amorphous SiO2 presenting 1.4 free OH per nm², reaction Si(CF3COO)3* + CF3COOH(g) → Si(CF3COO)4* + H* (on O) at a top Si atom (originally bonded to 4 O), 1.45 nm² supercell
functional: HSE06-D3(BJ)//r2SCAN+rVV10
remark: not checked against measurements; a state is an ion pair, not a neutral adsorbed molecule; a state may be metastable; another Si also takes a fifth neighbour, which the equation doesn't show; crowded by its periodic images; one patch of a glass that a learned potential made; the site is in a strained three-membered ring; the surface is metastable, as it has a lower form
reaction energy of the ligand's uptake: -0.75 eV

AlAs (F-43m), Mg on Al's site at the Al core of the 90° Shockley partial, Burgers vector 1/6⟨112⟩, line along ⟨110⟩, glide plane (111), core structure: glide set, with the double-period reconstruction, one defect per 16.1 Å of line
functional: HSE06 on r2SCAN geometries
remark: the same calculation in r2SCAN missed its lab check in Si; includes the potential of a charged line, which depends on the cell
segregation energy from the bulk (charge state -1) to the dislocation core (charge state +1), Fermi level at mid-gap, sign chosen so that positive means attraction: 0.82 eV
segregation energy to the dislocation for charge state -1, sign chosen so that positive means attraction: 0.14 eV

Ir(111), with a quarter layer of O in fcc hollows (2×2), band of the bend of CH bonded to two C and Ru (the 2nd highest in wavenumber of 6 such; one mode per cell) at the reacting site after the step RuCp2 → Ru(C5H5)* + C5H5*, 1.0 nm² cell
functional: r2SCAN+rVV10
remark: such values missed their lab check in r2SCAN+rVV10; the product may have lower forms
ω_harm: 1269 cm⁻¹
ν̃_harm with H replaced by ²H: 996 cm⁻¹

reaction Cu(Me-amd)* → Cu(CH3NC(CH3)NCH2)* + H* on Al/Cu-terminated η2-CuAl(001) (axes b < c < a), Me-amd: N,N'-dimethylacetamidinate
functional: RPBE//rev-vdW-DF2
remark: the barrier may be too low, as DFT didn't follow the whole path
activation energy from the adsorbed reactant: 1.39 eV
energy of the activated complex relative to the reactant in the gas phase: -1.69 eV